AgAu2 in P-3m1, #164; r²SCAN+rVV10 (remark: doubtful: it includes the strain energy of another functional's geometry); E_form -0.05 eV per atom
W (tungsten), (111) surface, film 10.9 angstroms in thickness; LDA (VWN); average DOS within approximately ±0.2 eV of the Fermi level 0.472 states/eV per atom
NbO (niobium monoxide) in Pm-3m, #221, (110) surface, film 9.9 angstroms in thickness; r2SCAN meta-GGA; calculated electronic band gap 0.00 eV [measured: bulk NbO (NaCl type, Pm-3m): band gap 0 eV (a metal, no gap)]
(110) FeMnV2 surface in P4/mmm, #123, film 8.0 angstroms in thickness; DFT-LDA (remark: doubtful); work function 4.60 eV
(11-20) Cs2GeCS surface in P-6m2, #187, film 3.6 angstroms in thickness; DFT (PBEsol) (remark: doubtful: the cells may differ in a second way, such as a distortion that only some of them made, so their differences needn't come from the stated change); surface energy σ 0.08 J/m2
MoTiPdS6 in Cm, #8, point defect Sb_S (site 4 of 6), 1 out of 18; r²SCAN+D3(BJ); b-axis length 3.190 angstrom; c-axis length 9.706 angstrom; mean distance between the dopant and its 3 nearest neighbours 2.768 angstrom; relative change in volume per atom 1.520 %
SnZrS4 in C2/m, #12; PET-MAD-S 1.6 (machine-learned potential) (remark: doubtful: it includes the strain energy of another functional's geometry); E_form -1.13 eV per atom
AlBN2 in P3m1, #156, neutral point defect V_N (next to 1 Al and 3 B), 36-atom simulation cell, -1% equibiaxial strain parallel to (0001); DFT (PBE) (remark: doubtful); net magnetic moment of the simulation cell (spin only) 1 μ_B
InAl in P4/mmm, #123; DFT (PBE) (remark: doubtful: it includes the strain energy of another functional's geometry); mixing enthalpy (reference states: Al and In, both in space group Fm-3m) 181.4 meV per atom
AlAs (aluminum arsenide), (110) surface, film 14.1 angstroms in thickness; HSE06@PBE; valence band maximum below the vacuum level 5.74 eV [measured: AlAs (F-43m): ionisation energy 6 eV]
(11-20) TiKPBr surface in R3m, #160, film 3.8 angstroms in thickness; DFT (PBEsol); net magnetic moment μ 0.25 μB per atom
GaAlSb2 in P3m1; SevenNet-0+D3(BJ) (machine-learned potential); E_form -0.09 eV per atom
WNbSe4, freestanding sheet; HSE03 (remark: doubtful: the step to a band edge, which was taken from another method's bands, may not hold here); work function 5.50 eV
Ru4GeSi3 in R3, Sb substituting for Si, 1 in 12; DFT (PBEsol); calculated energy separation between the highest filled and lowest empty states 0.000 eV
SnGe3Si8 in C2; PET-OMAD-S (machine-learned potential); bulk elastic modulus 77 GPa
Ga2In4As5Sb in P3m1, #156; DFT (PBE); bulk elastic modulus 49 GPa
SnO (tin monoxide) in Pmn21, #31, freestanding sheet, 1-layer slab; rVV10; valence band maximum below the vacuum level 5.55 eV [measured: SnO (P4/nmm): ionisation energy 4.65 eV (film, p-type, measured in air, photoelectron spectroscopy in air)]
PtS2 (platinum disulfide) in P-3m1, #164; r²SCAN+rVV10 (remark: doubtful: the gap is so narrow that the bands may be crossed or inverted); calculated minimum vertical band gap 0.877 eV
GaAl2PAs2 in Pm, neutral P interstitial, 24-atom cell, from the pure elements; vdW-DF (remark: doubtful: it includes the strain energy of another functional's geometry); formation energy 3.88 eV
(010) MnP-type palladium monosilicide surface in Pnma, #62, film 6.9 angstroms in thickness; DFT-LDA; work function 4.91 eV
AgMg in R-3m, #166; BLYP (remark: doubtful); average vF 11.24 10⁵ m/s
Sn5CdO6 in Pmm2, #25, freestanding sheet, 1-layer slab; PBE+D3(BJ) (remark: doubtful); EA 3.22 eV
ZrSiC2 in P63mc, #186; DFT (PBE); lattice parameter along the a axis 3.314 angstrom; c-axis length 11.29 angstrom; density 4.434 g/cc; ⟨dNN⟩ 1.984 angstrom; closest atom–atom distance 1.910 angstrom
CoCr2O4 (cobalt chromite) in I41/amd, #141; DFT (PBEsol); largest on-site spin moment 2.703 μ_B
InAlS3 in R32; DFT (PBEsol); average electron effective mass 0.14 mₑ
(010) ZnHg2Mg2Te5 surface in Cm, #8, film 4.5 angstroms in thickness; PBE0@PBE; calculated minimum vertical band gap 3.380 eV
Si3C in R3m, (11-20) surface, 9.9 Å film; r2SCAN meta-GGA; work function 4.90 eV
TaGeC2 in P63mc, #186; PET-OMAD-S (machine-learned potential); mean atomic volume 13.1 Å³ per atom
(100) Zn5SeTe4 surface in I-4, #82, film 18.9 angstroms in thickness; DFT (PBEsol); valence band maximum below the vacuum level 5.26 eV
BaCaF4 in R-3m, Lu substituting for Ba, 1 in 4; DFT (PBE); substitution energy 1.58 eV
rhombohedral chromium(III) chloride, freestanding sheet, 1-layer slab; DFT-LDA; valence band maximum below the vacuum level 6.68 eV
MoWTe4 in Cm, #8, freestanding sheet, 1-layer slab; DFT (PBEsol); calculated electronic band gap 1.15 eV